Computed values

| crystal | symmetry | system | theory | remark | electron affinity χ [eV] |
|---|---|---|---|---|---|
| monoclinic CdISbSe2 | C2/m | (110) surface, d_slab = 7.9 Å | rev-vdW-DF2 | - | 4.28 |
| monoclinic Ba2Cu2O3 | C2/m | (100) surface, d_slab = 12.9 Å | DFT-r2SCAN | - | 1.38 |
| inverse perovskite Ba3GeO | Pnma | (001) surface, d_slab = 7.4 Å | DFT-HSE06 | - | 1.48 |
| trigonal HgSe2TeZn2 | P3m1 | (11-20) surface, d_slab = 4.2 Å | DFT-PBEsol | - | 3.68 |
| hexagonal AgBiSr | P63mc | (11-20) surface, d_slab = 9.8 Å | HISS | - | 3.28 |
| In4S5Br | - | sheet, close pair | TM | doubtful | 4.33 |
| tetragonal GeO4Zr | I41/amd | (110) surface, d_slab = 7.1 Å | AM05 | - | 3.92 |
| FeTi2O5 | Cmcm | (001) surface, 10.0 Å film | DFT-HSE06 | - | 3.03 |
| melilite-type Be2O7SiY2 | - | (100) surface, d_slab = 7.3 Å | DFT-HSE06 | - | 1.27 |
| trigonal ordered AlP0.25As0.75 | P3m1 | (11-20) surface, d_slab = 4.0 Å | DFT (LDA) | - | 3.78 |
| trigonal ordered CaAuP0.5Sb0.5 | P3m1 | (11-20) surface, d_slab = 6.7 Å | DFT-PBEsol | - | 3.44 |
| orthorhombic As2B2GaSb | Imm2 | (100) surface, d_slab = 7.1 Å | mBEEF | - | 4.49 |
| Cd3Zn2SeTe4 | I-4m2 | (100) surface, 4.4 Å film | DFT-HSE06 | - | 3.31 |
| rhombohedral Br6K3La | R-3 | (11-20) surface, d_slab = 4.1 Å | rev-vdW-DF2 | - | 3.84 |
| hexagonal AlAs3In2 | P63mc | (10-10) surface, d_slab = 10.9 Å | DFT-r2SCAN | - | 4.00 |
| Cd2Zn3STe4 | R3m | (11-20) surface, 4.3 Å film | DFT-r2SCAN | - | 3.07 |
| SnGeSe2 | - | neutral Ge vacancy (site 1 of 2) in a sheet, 32-atom cell | DFT-HSE06 | doubtful: the k-mesh, or the interpolation on it, may be too coarse | 4.59 |
| orthorhombic ordered Cd0.25Zn0.75S | Pmn21 | (010) surface, d_slab = 13.4 Å | DFT-r2SCAN | - | 3.89 |
| rhombohedral ordered ZnSe0.6Te0.4 | R3m | (11-20) surface, d_slab = 4.1 Å | DFT-r2SCAN | - | 2.97 |
| monoclinic AlO6ScY2 | P21/c | (010) surface, d_slab = 11.1 Å | DFT-PBEsol | - | 2.49 |
| tetragonal AsCuO4 | I41md | (110) surface, d_slab = 6.7 Å | DFT-PBEsol | - | 7.37 |
| orthorhombic O3SiSr | Pna21 | (010) surface, d_slab = 5.6 Å | DFT-r2SCAN | - | 1.08 |
| dehydroxylated pyrophyllite (Al2Si4O11) | P-1 | sheet, 2 layers | DFT (LDA) | - | 2.90 |
| monoclinic AlInTe3 | Cc | (010) surface, d_slab = 19.3 Å | r²SCAN+D3(BJ)-ATM | - | 4.13 |
| orthorhombic ordered Mg0.5Zn0.5O | Pmmn | (100) surface, d_slab = 6.0 Å | DFT (LDA) | - | 3.85 |
| tetragonal Na2O4PTl | I-42m | (100) surface, d_slab = 8.4 Å | DFT-PBEsol | - | 3.50 |
| hexagonal CSSc2 | P63/mmc | (11-20) surface, d_slab = 5.1 Å | r²SCAN+rVV10 | - | 3.44 |
| Br6Ca2Pb | - | atomically thin sheet | DFT-PBEsol | - | 3.41 |
| monoclinic Hf2S4Se2Zr | Cm | atomically thin sheet, 1-layer-thick film | DFT-PBEsol | - | 5.16 |
| orthorhombic BiCa2CdSb | Cmc21 | (100) surface, d_slab = 7.0 Å | DFT-r2SCAN | - | 3.67 |
| monoclinic F2MnS6 | C2/m | atomically thin sheet, 1-layer-thick film | r²SCAN+rVV10 | not the ground state | 4.06 |
| orthorhombic AsPdY | Pnma | (100) surface, d_slab = 10.4 Å | HISS+SOC | - | 2.29 |